Calculations on HgNiMn2O6 [Cmcm] with r2SCAN+U yield a cell volume per atom of 12.1 Å³/atom.
With r²SCAN, we obtain for Na4LiAgAl2F12 [R3] a maximum thickness-extensional electromechanical coupling k_t² of 19.6 %, a highest longitudinal piezoelectric charge constant of 25.8 pC/N, a maximum longitudinal piezoelectric stress coefficient of 1.44 C/m², a max. clamped-film piezoelectric constant e31,f of 0.59 C/m², a g33,max of 164.2 mV m/N and a maximum energy harvesting figure of merit e31,f²/ε of 2.3 GPa.
With BSE on r2SCAN, we obtain for SF4 [Fdd2] a X-ray linear dichroism (XLD) at the sulfur K edge of 1.52 Mb and an energy of the first S K-edge peak below the conduction band minimum (BSE) of 7.4 eV.
Calculations on MgNiMnF6 [P-421m] with r2SCAN+U yield a density ρ of 3.97 g/cm^3 and an E_hull (compound itself excluded from the hull) of 7 meV per atom.
With r²SCAN, we obtain for Lu3BiIn4Te6Se2 [R-3m] a formation energy from the elements of -0.93 eV per atom.
Calculations on ScTi3N4 [Pm-3m] with r²SCAN yield a density ρ of 5.13 g/cm^3, an E_hull (compound itself excluded from the hull) of 34 meV per atom, a cohesion energy of 6.62 eV per atom and a density of states at the Fermi level of 0.39 per eV per atom.
Calculations on Ba2BiF2 [I4/mmm] with r2SCAN+rVV10 yield a signed spin polarisation of the current (majority +, minority −) of 0.00 %, a r.m.s. velocity on the Fermi surface of 9.08 10⁵ m/s, a minimum directional plasma frequency of 0.06 eV, a resistivity × mean free path (ρλ) of 31.2 10⁻¹⁶ Ω m², a product of bulk resistivity and mean free path along the most favourable axis of 20.8 10⁻¹⁶ Ω m² and an a-axis plasma energy ħω_p of 4.64 eV.
With HSE06, we obtain for Be2AlNbO6 [R-3] a calculated energy band gap of 4.76 eV.